We ran r2SCAN meta-GGA on orthorhombic MoFeSi (Pnma) and found that its bandwidth of hyperbolic dispersion is 0.00 eV, its C* value in CIELAB colour space is 3, its L* is 77.6, its color coordinate a* is 1, its b* color value (+ yellow, − blue) is 3 and its plasma energy (minimum over polarisation directions) is 1.29 eV.
We ran r2SCAN meta-GGA on tetragonal Ta5GaSn2 (I4/mcm) and found that its bandwidth of hyperbolic dispersion is 0.00 eV, its C* value in CIELAB colour space is 3, its L* is 76.5, its color coordinate a* is 2, its b* color value (+ yellow, − blue) is 2 and its plasma energy (minimum over polarisation directions) is 2.59 eV.
When orthorhombic DyFe4Si2 (Pnnm) is calculated with r2SCAN meta-GGA, the bandwidth of hyperbolic dispersion is 0.00 eV, the C* value in CIELAB colour space is 3, the L* is 76.4, the color coordinate a* is 2, the b* color value (+ yellow, − blue) is 2 and the plasma energy (minimum over polarisation directions) is 2.71 eV.
When cubic InTa3N4 (Pm-3m) is calculated with r2SCAN meta-GGA, the bandwidth of hyperbolic dispersion is 0.00 eV, the C* value in CIELAB colour space is 13, the L* is 95, the color coordinate a* is -3, the b* color value (+ yellow, − blue) is 13 and the plasma energy (minimum over polarisation directions) is 7.73 eV.
When rhombohedral Li3MgNi4O8 (R-3m) is calculated with r2SCAN meta-GGA, the bandwidth of hyperbolic dispersion is 0.00 eV, the C* value in CIELAB colour space is 3, the L* is 56, the color coordinate a* is 2, the b* color value (+ yellow, − blue) is 1 and the α_sol (flat surface) is 76 %.
When Ni7PtSi8 (P-1) is calculated with r2SCAN meta-GGA, the bandwidth of hyperbolic dispersion is 0.00 eV, the C* value in CIELAB colour space is 4, the L* is 76, the color coordinate a* is -3, the b* color value (+ yellow, − blue) is 3 and the plasma energy (minimum over polarisation directions) is 4.04 eV.
We ran r2SCAN meta-GGA on rhombohedral Mg2Zn17 (R-3m) and found that its bandwidth of hyperbolic dispersion is 0.00 eV, its C* value in CIELAB colour space is 1, its L* is 91.3, its color coordinate a* is 0.00, its b* color value (+ yellow, − blue) is -1 and its plasma energy (minimum over polarisation directions) is 6.00 eV.
We ran r2SCAN meta-GGA on orthorhombic Y3Cu2Ga9 (Immm) and found that its bandwidth of hyperbolic dispersion is 0.00 eV, its C* value in CIELAB colour space is 3, its L* is 82, its color coordinate a* is -1, its b* color value (+ yellow, − blue) is 2.9 and its plasma energy (minimum over polarisation directions) is 3.63 eV.
When Mg5Cd6 (Cmmm) is calculated with r2SCAN meta-GGA, the bandwidth of hyperbolic dispersion is 0.00 eV, the C* value in CIELAB colour space is 0.0, the L* is 94, the color coordinate a* is 0.00, the b* color value (+ yellow, − blue) is 0.0 and the plasma energy (minimum over polarisation directions) is 5.60 eV.
We ran r2SCAN meta-GGA on tetragonal SrY8Co4 (I4/m) and found that its bandwidth of hyperbolic dispersion is 0.00 eV, its C* value in CIELAB colour space is 2, its L* is 82, its color coordinate a* is -1, its b* color value (+ yellow, − blue) is 1 and its plasma energy (minimum over polarisation directions) is 2.02 eV.
When tetragonal Fe4Zn5 (I4/mmm) is calculated with r2SCAN meta-GGA, the bandwidth of hyperbolic dispersion is 0.00 eV, the C* value in CIELAB colour space is 6, the L* is 79, the color coordinate a* is 0.00, the b* color value (+ yellow, − blue) is 6 and the plasma energy (minimum over polarisation directions) is 6.31 eV.
When Zr4GeSb7 (Pm) is calculated with r2SCAN meta-GGA, the bandwidth of hyperbolic dispersion is 0.00 eV, the C* value in CIELAB colour space is 1, the L* is 77, the color coordinate a* is 0.00, the b* color value (+ yellow, − blue) is -1 and the plasma energy (minimum over polarisation directions) is 1.07 eV.
We ran r2SCAN meta-GGA on PrCr2Si2C (P4/mmm) and found that its bandwidth of hyperbolic dispersion is 0.00 eV, its C* value in CIELAB colour space is 2, its L* is 74.7, its color coordinate a* is -2, its b* color value (+ yellow, − blue) is 0.0 and its plasma energy (minimum over polarisation directions) is 2.14 eV.
When orthorhombic Sc5In2Bi2 (Cmce) is calculated with r2SCAN+rVV10, the bandwidth of hyperbolic dispersion is 0.00 eV, the C* value in CIELAB colour space is 1, the L* is 70.8, the color coordinate a* is 1, the b* color value (+ yellow, − blue) is 0.0 and the plasma energy (minimum over polarisation directions) is 0.79 eV.
We ran r2SCAN+rVV10 on tetragonal NbNi8 (I4/mmm) and found that its bandwidth of hyperbolic dispersion is 0.00 eV, its C* value in CIELAB colour space is 2, its L* is 85, its color coordinate a* is 1, its b* color value (+ yellow, − blue) is -1 and its plasma energy (minimum over polarisation directions) is 4.10 eV.
When rock salt YTe (Fm-3m) is calculated with r2SCAN meta-GGA, the bandwidth of hyperbolic dispersion is 0.00 eV, the C* value in CIELAB colour space is 44, the L* is 60, the color coordinate a* is 17, the b* color value (+ yellow, − blue) is 41 and the plasma energy (minimum over polarisation directions) is 5.82 eV.
When CrB4 (Pnnm) is calculated with r2SCAN meta-GGA, the bandwidth of hyperbolic dispersion is 0.00 eV, the C* value in CIELAB colour space is 6, the L* is 72, the color coordinate a* is 3, the b* color value (+ yellow, − blue) is -5 and the plasma energy (minimum over polarisation directions) is 1.28 eV.
We ran r2SCAN meta-GGA on tetragonal Nb5W3 (P4/mmm) and found that its bandwidth of hyperbolic dispersion is 0.00 eV, its C* value in CIELAB colour space is 2, its L* is 80.4, its color coordinate a* is 1, its b* color value (+ yellow, − blue) is 1 and its plasma energy (minimum over polarisation directions) is 6.00 eV.
We ran r2SCAN meta-GGA on hexagonal LuCo3Be2 (P6/mmm) and found that its bandwidth of hyperbolic dispersion is 0.00 eV, its C* value in CIELAB colour space is 5, its L* is 83, its color coordinate a* is 0.00, its b* color value (+ yellow, − blue) is 5 and its plasma energy (minimum over polarisation directions) is 3.63 eV.
We ran r2SCAN meta-GGA on orthorhombic NbCoB2 (Pnma) and found that its bandwidth of hyperbolic dispersion is 0.00 eV, its C* value in CIELAB colour space is 4, its L* is 77, its color coordinate a* is -1, its b* color value (+ yellow, − blue) is 4 and its plasma energy (minimum over polarisation directions) is 2.15 eV.
When orthorhombic Nd2Ga2Ge (Cmcm) is calculated with r2SCAN meta-GGA, the bandwidth of hyperbolic dispersion is 0.00 eV, the C* value in CIELAB colour space is 3, the L* is 73, the color coordinate a* is 0.00, the b* color value (+ yellow, − blue) is -3 and the plasma energy (minimum over polarisation directions) is 1.20 eV.
We ran r2SCAN meta-GGA on orthorhombic Co5Ni3 (Cmmm) and found that its bandwidth of hyperbolic dispersion is 0.00 eV, its C* value in CIELAB colour space is 5, its L* is 82, its color coordinate a* is 4, its b* color value (+ yellow, − blue) is -2 and its plasma energy (minimum over polarisation directions) is 6.73 eV.
When cubic Zr6Cu7Zn16 (Fm-3m) is calculated with r2SCAN meta-GGA, the bandwidth of hyperbolic dispersion is 0.00 eV, the C* value in CIELAB colour space is 7, the L* is 80.3, the color coordinate a* is -3, the b* color value (+ yellow, − blue) is 7 and the plasma energy (minimum over polarisation directions) is 2.46 eV.
We ran r2SCAN meta-GGA on tetragonal Hf2Hg (I4/mmm) and found that its bandwidth of hyperbolic dispersion is 0.00 eV, its C* value in CIELAB colour space is 4, its L* is 75, its color coordinate a* is 1, its b* color value (+ yellow, − blue) is -4 and its plasma energy (minimum over polarisation directions) is 3.09 eV.